Simulation summary

gallium(III) nitride (GaN), Sc–Cd complex (ScGa–CdGa), charge 0, spin 1/2, about Cs symmetry, nucleus: Ga with 4 N at 1.89 to 1.96 Å, 3.92 Å from the atom with the most spin, mean of 2 alike | r2SCAN on HSE06 geometries (remark: the isotropic part lacks core polarization; in a test radical the isotropic part was over 25% off the all-electron value) | isotropic hyperfine parameter a(⁶⁹Ga) -14.1 MHz | anisotropic part (A∥ − a_iso)/2 of the ⁶⁹Ga hyperfine interaction -0.35 MHz
beta-Ga2O3 (C2/m), In on Ga's site next to a vacancy of O, charge +1, spin 1/2, on the Ga site with 4 O at a mean 1.84 Å and the O site with 3 Ga at a mean 1.91 Å, about Cs symmetry, nucleus: Ga with 4 O at 1.82 to 1.92 Å, 5.6 Å from the atom with the most spin | HSE06 (remark: this charge is never the stable one; the isotropic part lacks core polarization) | isotropic hyperfine parameter a(⁶⁹Ga) 27.2 MHz | anisotropic part (A∥ − a_iso)/2 of the ⁶⁹Ga hyperfine interaction 0.90 MHz